1L-MoSeS/1L-WTeS by HSE06 with r²SCAN's spin-orbit shift => calculated Eg(bottom layer) 1.65 eV, calculated Eg(top layer) 1.94 eV